Simulation summary

| Compound | Functional | In-H internuclear separation (center-ligand) [Å] | In-C internuclear separation (center-ligand) [Å] | IAO charge on the central In [e] | q_Bader(In), central atom [e] |
|---|---|---|---|---|---|
| gaseous InH2Ph | PBE0-D3(BJ) | 1.727 | 2.140 | 0.66 | 1.16 |